CsCl-type InLa [Pm-3m] by AM05 -> electronic DOS in a window of about ±0.2 eV centered on the Fermi energy 0.573 states/eV per atom, average electron speed at the Fermi level 3.381 10⁵ m/s, orientationally averaged unscreened plasma frequency 3.091 eV, (ρλ)_avg over directions 31.05 10⁻¹⁶ Ω m²
Rb2BeCdAs2 [P-4m2] by PBEsol+SOC (remark: doubtful: the gap is so narrow that the bands may be inverted) -> hole effective mass (harmonic mean over directions) 0.363 m0
orthorhombic V3SnC2Ge2 [Pmm2] by SOGGA -> formation enthalpy 0.49 eV/atom
orthorhombic AgYCaTe3 [Cmcm] by PBEsol (remark: doubtful) -> low-frequency dielectric constant 21.5
Ti3VCN3 [R3m] by HSEsol -> electronic DOS in a window of about ±0.2 eV centered on the Fermi energy 0.297 states/eV per atom
orthorhombic CuSiSO2 [Pmc2_1] by r²SCAN+D3(BJ) -> lattice parameter along the a axis 2.908 Å, D_calc 3.672 g cm⁻³, ⟨dNN⟩ 1.804 Å, minimum first-shell coordination distance d_min of O 1.601 Å, maximum first-shell bond length around oxygen 1.661 Å
monoclinic Hg4Se3Te [Cm] by r²SCAN -> calculated bandgap 0.00 eV
NbCuZn [Cmcm] by PBEsol -> D_calc 8.642 g cm⁻³, ⟨dNN⟩ 2.509 Å, lattice parameter along the a axis 3.849 Å, unit-cell edge length b 8.649 Å, lattice parameter c 5.121 Å, average distance from the Cu site to its 9 nearest neighbors 2.563 Å